First-principles data

Formula	System	Theory	Remark	²⁹Si HFC A$_{xx}$ (principal value of smallest magnitude) [MHz]	Median-magnitude eigenvalue of A(²⁹Si) [MHz]	Largest-magnitude principal component of A(²⁹Si) [MHz]
beta-Si$_{3}$N$_{4}$	Ag$_{\mathrm{Si}}$, charge +1, spin 2, about Cs symmetry, nucleus: Si with 4 N at 1.71 to 1.76 Å, 1.76 Å from the atom with the most spin, the lower in axial coupling's size of 2 such	HSE06 hybrid DFT	the ground state is unsure; the isotropic part lacks core polarization	6.97	7.40	7.77